DFT results

La3NbO7 (space group C2221), W substituting for Nb, 1 in 4
functional: r2SCAN
total spin magnetic moment of the cell: 1 μ_B
largest atomic spin magnetic moment: 0.470 μ_B